Computed values

Calculations on an O atom (bonded to 1 In, 1 Ga and 1 Zn; 3.59 Å from the defect) at an O vacancy holding two H (charge +2; as one H on metal and a hydroxyl; the missing O was bonded to 4 In; nearest metals In at 2.0 Å, In at 2.3 Å, In at 2.4 Å, In at 2.7 Å and In at 3.6 Å) in amorphous indium gallium zinc oxide with an atomic ratio of In:Ga:Zn = 2:1:1 with HSE06 on r2SCAN geometries (remark: such values missed their lab check; a learned potential made the glass) yield a quadrupole coupling C_Q of ¹⁷O of 5.72 MHz.
With RPBE//r2SCAN+rVV10, we obtain for the reaction 1/2 O2(g) → O(surface) on Si0.5Ge0.5(100)-(2×1), with one Cl on each dimer atom, after adsorbing 0.8 O per nm² (1.23 nm² cell) (remark: r2SCAN+rVV10 missed its lab check on metals; a rebuilt layer, which a real surface needn't reach; one random arrangement of the alloy) a mean reaction energy (from zero up to this coverage) of -3.00 eV.
With transition-state theory on ωB97M-V//r2SCAN+rVV10, we obtain for Mo(CO)6 adsorbed on a full inhibitor layer of (dimethylamino)trimethylsilane (bound by SiMe3(NMe2) + H* → SiC3H9* + C2H7N; 2.8 per nm²) on amorphous SiO2 with 4.1 OH per nm² (1.45 nm² cell, gas at 10 Pa) (remark: not checked against measurements; one patch of a glass that a learned potential made; the slab has a lower form; with estimated vibrations) a log10 of the equilibrium fractional coverage by the intact molecule, ignoring reactions (250 °C) of -7.6.
Calculations on Cl substituting for Si at the coincidence interface of B20 CoSi(001) with bcc Ta(110) (substituting on the most compressed Si site, one solute atom per 1.15 nm², matched at 6:15 surface cells, rotated by 1°, Ta strained by 2.7% and -3.2%) with r2SCAN (remark: not checked against measurements; an idealized interface, with no sites tried inside the Ta; the host has moments that may be an artifact; the interface was relaxed in a higher electronic state) yield a segregation energy from a substitutional site in bulk CoSi (negative if bound) of -0.55 eV.
Calculations on the gas-phase dissociation Mo(O)MeCl → Mo(O)Me + Cl with r2SCAN-D4//ωB97X-D3(BJ) (remark: not checked against measurements) yield a bond dissociation energy at 0 K of 4.69 eV.
With rev-vdW-DF2//PBE0-D3(BJ), we obtain for the gas-phase reaction Ti(N(CH3)2)3Cp → Ti(N(CH3)2)3 + Cp (remark: not checked against measurements) a reaction enthalpy at 298 K of 341.8 kJ/mol.
With LAK on r2SCAN geometries, we obtain for an O atom (neighbours Zn at 1.94 Å (which has 4 O), Ga at 1.98 Å (4 O), In at 2.24 Å (5 O), In at 2.32 Å (6 O); 2.32 Å from the defect) at an O vacancy (charge +2; the missing O was bonded to 2 Ga and 1 Zn; nearest metals Ga at 2.1 Å, Zn at 2.4 Å, Zn at 3.1 Å, Ga at 3.2 Å and Zn at 3.5 Å) in amorphous In-Ga-Zn oxide (In:Ga:Zn = 1:1:2) (remark: such values missed their lab check; a learned potential made the glass; the sign means little, as η is near 1) a quadrupole coupling C_Q of ¹⁷O of 2.57 MHz and a field-gradient asymmetry η of 0.97.
Calculations on S-decorated O vacancy near the interface of amorphous Al2O3 on amorphous InGaZn4O7 (0.1 angstroms inside the Al2O3 (amorphous) from interface 1) with HSE06 (remark: one site in one model; a metastable level; the glass itself may hold the carrier; the defect moves or rebonds away from this site; its depth differs with its charge; this method missed its lab check) yield a transition level above valence band of amorphous InGaZn4O7 (+3/+2) of 0.21 eV and a transition level above valence band of amorphous InGaZn4O7 (+2/+1) of 2.36 eV.
Calculations on the reaction Mg(acac)* + F* → Mg vacancy + MgF(acac)(g) at a top Mg atom (originally bonded to 5 F) on MgF2 (110) (1.58 nm² surface cell) with RPBE//r2SCAN+rVV10 (remark: not checked against measurements) yield a desorption energy of the etch product of 3.28 eV.
Calculations on the gas-phase dissociation RuCpH(CO)⁺ → RuCpH⁺ + CO with ωB97M-V//ωB97X-D3(BJ) (remark: not checked against measurements) yield a dissociation energy at 0 K of 1.83 eV.
Calculations on the vapor-phase conversion of CrO2Cl2 and BH3 into CrH(O)2Cl and BH2Cl by exchange of ligands with transition-state theory with Eckart tunneling on ωB97M-V//ωB97X-D3(BJ) (remark: not checked against measurements; overstated, as the saddle lies below the reactants) yield a log10 of the rate constant in cm³ molecule⁻¹ s⁻¹ (100 °C, high-pressure limit) of -12.0, a log10 of the rate constant in cm³ molecule⁻¹ s⁻¹ (200 °C, high-pressure limit) of -12.2, a log10 of the rate constant in cm³ molecule⁻¹ s⁻¹ (300 °C, high-pressure limit) of -12.3 and a log10 of the rate constant in cm³ molecule⁻¹ s⁻¹ (400 °C, high-pressure limit) of -12.4.
Calculations on Mg-doped m-ZrO2 (P21/c), 3.12 cat% Mg, with 1.56% compensating O vacancies (+3% biaxial strain relative to the polar phase's (111) plane, lowest-energy orientation for this phase, one Zr31MgO63 SQS cell) with r2SCAN (remark: not checked against measurements) yield a mean static permittivity (at fixed strain) of 21.4, a static permittivity normal to the film (at fixed strain, with its long axis at about 55° to the film's normal, its twofold axis at about 55° to the film's normal and the normal within its obtuse angle) of 21.1, a mean optical permittivity of 4.89, a lowest principal static permittivity (at fixed strain) of 17.7, a middle principal static permittivity (at fixed strain) of 22.1 and a highest principal static permittivity (at fixed strain) of 24.4.
Calculations on orthorhombic WAlB in #63 (structure optimized with r2SCAN, axes chosen so that b > a > c) with r2SCAN + Boltzmann transport with a constant mean free path (remark: this method missed its lab check; a component's sign depends on the scattering that is assumed; so anisotropic that a polycrystal's value can lie far from the mean) yield an ordinary weak-field Hall coefficient at 295 K (negative if electron-like) (field along a) of -12.3 ×10⁻¹⁰ m³/C, an ordinary weak-field Hall coefficient at 295 K (negative if electron-like) (field along b) of -5.94 ×10⁻¹⁰ m³/C, an ordinary weak-field Hall coefficient at 295 K (negative if electron-like) (field along c) of -8.60 ×10⁻¹⁰ m³/C and an ordinary weak-field Hall coefficient at 295 K (negative if electron-like) (averaged over directions) of -8.95 ×10⁻¹⁰ m³/C.
With r2SCAN+rVV10, we obtain for the reaction Zr(NMe2)4 → Zr(NMe2)3* + NMe2* (Zr(NMe2)4 = tetrakis(dimethylamido)zirconium) on bare Co(0001) (0.84 nm² cell) (remark: crowded by its periodic images) a Zr-N distance at the transition state (a bond that the reaction breaks) of 3.00 Å and a lower bound on the transition state's imaginary frequency of 152 cm-1.
Calculations on the reaction O-H* + Hf(NMe2)4 → O-Hf(NMe2)3* + HNMe2 (Hf(NMe2)4 = tetrakis(dimethylamido)hafnium) at a full inhibitor layer of butylphosphonic acid (bound by BuPO3H2 + OH* → PC4H10O3* + H2O; 3.3 per nm²), less one molecule per cell, on amorphous HfO2 with 6.7 OH/nm² (1.19 nm² supercell) with rev-vdW-DF2//r2SCAN+rVV10 (remark: not checked against measurements; one patch of a glass that a learned potential made; other bonds change too) yield a reaction energy (from the separated reactants to the adsorbed products) of -2.33 eV and a reaction energy (from the separated reactants to the separated products) of -2.26 eV.
Calculations on an O atom (bonded to 1 In, 1 Ga and 1 Zn; 2.50 Å from the defect) at an O vacancy holding two H (charge +2; as one H on metal and a hydroxyl; the missing O was bonded to 1 In, 1 Ga and 1 Zn; nearest metals Zn at 1.9 Å, Ga at 2.0 Å, In at 2.5 Å, Ga at 2.7 Å and Ga at 3.1 Å) in a-InGaZnO4 with r2SCAN (remark: such values missed their lab check; a learned potential made the glass) yield a quadrupole coupling C_Q of ¹⁷O of 5.25 MHz and a field-gradient asymmetry η of 0.24.
With ωB97M-V/SMD//B3LYP-D4, we obtain for the reaction in water in which HF and H3O⁺ jointly split the Ge–N bond of a Ge(OH)3-NHGe(OH)3 cluster mimicking an oxidized germanium nitride surface (microsolvated by 3 additional H2O, c(preassociated etchant) = 1 mol/L, associative path) (remark: this method missed its lab check) a gas-phase electronic part of the Gibbs energy barrier at 25 °C of 35.7 kJ/mol, a continuum solvation part of the Gibbs energy barrier at 25 °C of 5.4 kJ/mol, a zero-point part of the Gibbs energy barrier at 25 °C of -7.6 kJ/mol, a thermal enthalpy part of the Gibbs energy barrier at 25 °C of 0.0 kJ/mol and an entropic (-TΔS) part of the Gibbs energy barrier at 25 °C of -0.4 kJ/mol.
With HSE06-D3//r2SCAN+rVV10, we obtain for MoCl5 on Si(100)-(2×1) bearing an OH–H pair on every dimer in the same-side (non-alternating) arrangement along the row (molecular adsorption, coverage 0.85 nm⁻²) (remark: not checked against measurements; the gap nearly closes, so it's sensitive to the cell and method) an adsorption energy (negative if bound) of -1.41 eV.
Calculations on F on N's site in wurtzite GaN in P63mc (net spin 0 μB at charge +2 and 1 μB at charge +1) with HISS (remark: one charge is never the lowest (negative U); one vibration describes it poorly; such barriers missed their lab check, and real ones can be far lower) yield a classical capture barrier from the configuration-coordinate curves (hole capture at charge +1) of 1.08 eV.
Calculations on Re on Mo's site in 2H-MoS2 in P63/mmc (with the pure elements as reservoirs) with r2SCAN+rVV10 with HSE06 band edges (remark: not checked against measurements) yield a formation energy with Fermi level in mid gap of 1.64 eV and a most stable charge with Fermi level in mid gap of 1 e.
With ωB97M-V/C-PCM//B3LYP-D4, we obtain for the reaction of F⁻ with the SiH2(SiH3)–Br cluster model of halogen-etched Si that breaks the Si–Br bond in water (1 M etchant, 3 more waters treated explicitly, associative channel) (remark: this method missed its lab check; rough, as its top isn't a saddle) a Gibbs energy barrier at 25 °C (largest rise from the reactants or any minimum reached first) of 35.1 kJ/mol and a log10 of the Eyring rate per bond in s⁻¹ (25 °C, 1 mol/L of etchant) of 6.6.
Calculations on an O atom (of a hydroxyl; neighbours In at 2.11 Å (which has 5 O), In at 2.15 Å (5 O); H at 0.990 Å; 0.99 Å from the defect) at interstitial H (charge +1; as a hydroxyl; nearest metals In at 2.6 Å, In at 2.6 Å, In at 2.7 Å, In at 3.2 Å and In at 3.5 Å) in amorphous In-Ga-Zn oxide (In:Ga:Zn = 4:1:1) (1 eV broadening, energy scale calibrated to ZnO's measured peak) with r2SCAN with half a core hole (remark: not checked against measurements; a learned potential made the glass; the structure isn't a minimum in HSE06) yield a peak cross-section of the O K-edge absorption (1st of 3 peaks) of 0.70 Mb, a peak cross-section of the O K-edge absorption (2nd of 3 peaks) of 1.30 Mb and a peak cross-section of the O K-edge absorption (3rd of 3 peaks) of 0.52 Mb.
Calculations on the reaction Pb* + F* + Sn(acac)2(g) → Pb(acac)* + SnF(acac)(g) at a top Pb atom (originally bonded to 7 F) on PbF2(111) in the β phase (1.35 nm² surface cell) with r2SCAN+rVV10 (remark: not checked against measurements) yield a reaction energy of the ligand's uptake of -0.35 eV.
Calculations on an O atom (bonded to 2 In and 2 Zn at 2.06 to 2.17 Å) in amorphous indium gallium zinc oxide with an atomic ratio of In:Ga:Zn = 3:1:1 (pristine structure from quench run 4) with r2SCAN with semicore states (remark: such values missed their lab check; a learned potential made the glass) yield a quadrupole coupling C_Q of ¹⁷O of 3.37 MHz.